PF$_3$* → PF$_2$* + F* on Al/Ru-terminated RuAl(110) by rev-vdW-DF2 → transition-state P–F bond length for the bond being broken 2.36 angstrom, imaginary frequency of the transition state (magnitude, rigid slab) 122 cm⁻¹, q$_{Bader}$(ads) at the TS -0.70 e, ΔZPE‡ (forward) -0.05 eV